DFT results

With r2SCAN+SOC, we obtain for Ti2Ir3RhSn2 (space group C222, No. 21) a volume of 15.7 Å³/atom.

With r2SCAN, we obtain for Y3ZrCo6Al2 (space group R3m) a volume of 15.4 Å³/atom.

Calculations on MgMnPt2 (space group Pmmm, No. 47) (pressure: 1.5 GPa) with SevenNet-0 (machine-learned potential) yield a volume of 15.6 Å³/atom.

With HSE06, we obtain for InPt2Si2 (space group C2/m, No. 12) a volume of 17.0 Å³/atom.